First-principles data

1L-TiOBr2 in the NbOI2-type phase, second-lowest form kept from a search in a 1×2 cell, on the polar form's lattice, space group Pmm2; r2SCAN+rVV10 (remark: not checked against measurements; only roughly relaxed, and may have returned to the polar or another known form); energy relative to the polar form 1 meV per 8-atom cell; magnitude of the electrostatic potential step across it 0.00 V; thickness between its outer atomic planes 3.64 Å
1L-NbOF2 in the NbOI2-type phase, zero polar displacement, variable-cell relaxed; DFT-r2SCAN (remark: not checked against measurements); energy relative to the polar form 9.6 meV per 8-atom cell
an NbOI2-type monolayer of TaOClI (Cl and I on alternate bridges, with the metals paired across Cl), in a form with no polar shift, on its own relaxed lattice; r2SCAN+rVV10 (remark: not checked against measurements; it has no polar well); energy relative to the polar form 0.0 meV per 8-atom cell
monolayer NbOI2 in the NbOI2-type structure, +1% in-plane biaxial strain, two metals per cell shifted against each other, at the polar form's lattice constant; DFT (LDA) (remark: not checked against measurements); energy relative to the polar form 0.49 meV per 8-atom cell